Ge impurity in strained Si(001) under Sb (ε = −4%, Δμ_Sb = −0.04 eV) / DFT-r2SCAN / excess surface free energy per unit area: 0.398 J/m² / potential for clearing: -0.940 eV / distance to the nearest phase boundary: 0.90 eV / energy of segregation: -0.0419 eV
palmierite-type Sr3V2O8 / DFT-r2SCAN / self-trapping energy EST for electrons: 0.85 eV / separation between the self-trapped electron level and the bottom of the conduction band: 2.03 eV / depth of the self-trapped electron level on V: 2.03 eV
rhombohedral K3YI6 (R3) / r²SCAN+rVV10 / density ρ: 3.50 g/cm^3 / E_coh per atom: 3.21 eV/atom
NV (charge state −1) in diamond with a C-13 isotope fraction of 3% under an applied strain of (+1.2, +1.2, 0)% / PBE (216 sites) and PyCCE / A_iso(¹³C, C1): 113 MHz / number of nuclear memories per center: 1.07 / T2*: 0.484 µs / transverse relaxation time T2: 0.341 ms
MoC/HfO2 (1.8 nm)/SiO2 (0.4 nm) with 2 Al in the cap plane and 2 N in the oxygen plane / DFT-PBEsol / work of separation W_sep: 7.27 J/m²
(0 0 1)-oriented tetragonal LaNb3Mo surface (P4/nmm) / DFT-PBE / surface formation energy: 0.5 J/m²
trigonal BaZrTeO6 (P312), neutral V_O / DFT-r2SCAN / ΔM_tot per vacancy: 0.00 Bohr magnetons
Ge, doped with 10^20.25 cm⁻³ Ga, grown at 900 °C / HSE (25% exact exchange in Si, 33% in Ge) defect energies with mass action / log₁₀ of the valence-band hole concentration in cm⁻³: 20.25
orthorhombic CeTi2Si (Cmcm) / DFT-r2SCAN / density ρ: 5.24 g/cm^3 / E_compound − E_competing phases: 91 meV/atom / E_coh per atom: 4.95 eV/atom / density of states at the Fermi level: 1.24 per eV per atom
tetragonal EuCuGa3 (I4mm) / DFT-r2SCAN / ΔHf: -0.5 eV/atom
(10-12)-oriented hexagonal SrLa2Au3Si3 surface (P-6m2) / DFT-PBE / surface formation energy: 1.1 J/m²
trigonal TlThSbO6 (P312) / r²SCAN+rVV10 / ΔHf: -2.2 eV/atom
GaN: GaN with 1 C added and 2 N removed, in charge state −1, structure abd01a / PBEsol / energy referenced to the starting point: -4.35 eV
cubic Li5Pd8Pb3 (Pm-3m) / r²SCAN+rVV10 / net magnetization: 0.0 μ_B/atom
TiN: the TiN(001) surface with 1 N, 1 O and 2 H added, structure 305dfd / PBEsol / energy referenced to the starting point: 1.06 eV
HfO2: monoclinic HfO2 with 1 Si and 2 H added, and 1 Hf and 1 O removed, in charge state −2, structure e6808a / PBEsol / energy referenced to the starting point: -1.44 eV
CsCaHfF7 (Cmcm) / DFT-HSE06 / calculated Eg^dir: 8.99 eV
tetragonal NdPO4 (I41/amd) / the free ion's multiplets / effective magnetic moment of the free f ion at 300 K: 3.7 Bohr magnetons
(0 0 1)-oriented orthorhombic ZrPdGe surface (Pnma) / r²SCAN+rVV10 / work function: 4.3 eV
tetragonal Y2H3S (P4/nmm) / r²SCAN+rVV10 / ΔHf: -1.3 eV/atom
low quartz (SiO2) incorporating an additional 1 N and 1 O (defect charge −2, geometry 315693) / PBEsol / energy referenced to the starting point: -0.66 eV
(0 1 0)-oriented orthorhombic CsAu4Sn2 surface (Fmm2) / DFT-r2SCAN / work function: 1.2 eV
monoclinic KBi2CuS4 (P21/m) / DFT-r2SCAN / net magnetization: 0.0 μ_B/atom
monoclinic RbGeBr3 (Pc) / r²SCAN+rVV10 / net magnetization: 0.0 μ_B/atom